First-principles data

compound; space group; theory; result
K2Hg7; P-3m1, trigonal; DFT (r2SCAN); "elastic constant (C11) 24.1 GPa; elastic constant (C12) 15.2 GPa; elastic constant (C13) 16.3 GPa; elastic constant (C33) 29.4 GPa; elastic constant (C44) 7.9 GPa; elastic constant (C14) 3.1 GPa"
Ag9AlS6; P1, triclinic; DFT (r2SCAN); "elastic constant (C24) 2.9 GPa; elastic constant (C25) -0.9 GPa; elastic constant (C26) 6.1 GPa; elastic constant (C34) -0.6 GPa; elastic constant (C35) 2.5 GPa; elastic constant (C36) 0.2 GPa"
Ca2Hf7O16; R-3, rhombohedral; DFT (r2SCAN); elastic constant (C15) 22.7 GPa
C4H4AgN3O2; Pca21; r2SCAN+rVV10; "elastic constant (C44) 6.1 GPa; elastic constant (C55) 12.1 GPa; elastic constant (C66) 3.4 GPa"
InMo2O7F; P2/c, monoclinic; DFT (r2SCAN); "elastic constant (C11) 157 GPa; elastic constant (C12) 47.4 GPa; elastic constant (C13) 41.5 GPa; elastic constant (C22) 214 GPa; elastic constant (C23) 110 GPa; elastic constant (C33) 218 GPa"
La2NiP2; P63/mmc, hexagonal; DFT (r2SCAN); "elastic constant (C11) 151 GPa; elastic constant (C12) 64.6 GPa; elastic constant (C13) 71.4 GPa; elastic constant (C33) 148 GPa; elastic constant (C44) 59.3 GPa"
Co2SnGe; P21/c, monoclinic; DFT (r2SCAN); "elastic constant (C11) 171 GPa; elastic constant (C12) 94.3 GPa; elastic constant (C13) 129 GPa; elastic constant (C22) 198 GPa; elastic constant (C23) 145 GPa; elastic constant (C33) 252 GPa"
Pd4AuIn; C2/m; DFT (r2SCAN); "elastic constant (C44) 67.5 GPa; elastic constant (C55) 42.5 GPa; elastic constant (C66) 64.3 GPa; elastic constant (C15) 19.6 GPa; elastic constant (C25) -1.3 GPa; elastic constant (C35) -9.7 GPa"
V6W5Mn; Immm, orthorhombic; DFT (r2SCAN); "elastic constant (C44) 75.0 GPa; elastic constant (C55) 120 GPa; elastic constant (C66) 70.6 GPa"
Ti5MnRu6; Immm, orthorhombic; DFT (r2SCAN); "elastic constant (C11) 364 GPa; elastic constant (C12) 133 GPa; elastic constant (C13) 171 GPa; elastic constant (C22) 401 GPa; elastic constant (C23) 133 GPa; elastic constant (C33) 366 GPa"
Rh3IrAl4; Pmmm, orthorhombic; DFT (r2SCAN); "elastic constant (C11) 356 GPa; elastic constant (C12) 157 GPa; elastic constant (C13) 158 GPa; elastic constant (C22) 385 GPa; elastic constant (C23) 131 GPa; elastic constant (C33) 384 GPa"
Ba2Ru2As2N; C2/m, monoclinic; DFT (r2SCAN); elastic constant (C46) 5.9 GPa
BaPr2ZnO5; I4/mcm, tetragonal; DFT (r2SCAN); "elastic constant (C11) 206 GPa; elastic constant (C12) 92.0 GPa; elastic constant (C13) 76.0 GPa; elastic constant (C33) 227 GPa; elastic constant (C44) 66.4 GPa; elastic constant (C66) 70.1 GPa"
La2AsSe; I41/amd, tetragonal; r2SCAN+rVV10; "elastic constant (C11) 182 GPa; elastic constant (C12) 21.0 GPa; elastic constant (C13) 21.4 GPa; elastic constant (C33) 175 GPa; elastic constant (C44) 27.0 GPa; elastic constant (C66) 27.9 GPa"
Sr2MoO4; Pbca; r2SCAN+U; "elastic constant (C11) 168 GPa; elastic constant (C12) 75.6 GPa; elastic constant (C13) 128 GPa; elastic constant (C22) 240 GPa; elastic constant (C23) 97.3 GPa; elastic constant (C33) 179 GPa"
CsRb2PuF6; P21/c, monoclinic; DFT (r2SCAN); "elastic constant (C44) 8.9 GPa; elastic constant (C55) 7.7 GPa; elastic constant (C66) 6.6 GPa; elastic constant (C15) 1.3 GPa; elastic constant (C25) 1.0 GPa; elastic constant (C35) 3.8 GPa"
Y4PdCu3; Pmm2, orthorhombic; DFT (r2SCAN); "elastic constant (C11) 92.4 GPa; elastic constant (C12) 58.6 GPa; elastic constant (C13) 63.4 GPa; elastic constant (C22) 109 GPa; elastic constant (C23) 65.3 GPa; elastic constant (C33) 99.6 GPa"
In3VO7; Cmcm; DFT (r2SCAN); "elastic constant (C44) 93.9 GPa; elastic constant (C55) 80.5 GPa; elastic constant (C66) 23.9 GPa"
BaSrAs2; P-62m, hexagonal; r2SCAN+rVV10; "elastic constant (C11) 67.1 GPa; elastic constant (C12) 29.2 GPa; elastic constant (C13) 27.2 GPa; elastic constant (C33) 69.8 GPa; elastic constant (C44) 28.3 GPa"
Y2C2Te; C2/c, monoclinic; DFT (r2SCAN); "elastic constant (C11) 130 GPa; elastic constant (C12) 54.3 GPa; elastic constant (C13) 53.1 GPa; elastic constant (C22) 131 GPa; elastic constant (C23) 50.5 GPa; elastic constant (C33) 122 GPa"
Ba6IrAg2; P21/c; DFT (r2SCAN); "elastic constant (C11) 23.0 GPa; elastic constant (C12) 10.0 GPa; elastic constant (C13) 8.3 GPa; elastic constant (C22) 26.6 GPa; elastic constant (C23) 12.8 GPa; elastic constant (C33) 19.6 GPa"
MgZr3N; Pm-3m, cubic; DFT (r2SCAN); "elastic constant (C11) 224 GPa; elastic constant (C12) 87.1 GPa; elastic constant (C44) 70.5 GPa"
Co2AuSn4; R-3m; DFT (r2SCAN); "elastic constant (C11) 168 GPa; elastic constant (C12) 86.9 GPa; elastic constant (C13) 74.9 GPa; elastic constant (C33) 200 GPa; elastic constant (C44) 55.5 GPa; elastic constant (C14) -9.0 GPa"
Mg3NiAu4; P4/mmm, tetragonal; DFT (r2SCAN); "elastic constant (C11) 118 GPa; elastic constant (C12) 105 GPa; elastic constant (C13) 99.0 GPa; elastic constant (C33) 121 GPa; elastic constant (C44) 63.7 GPa; elastic constant (C66) 64.5 GPa"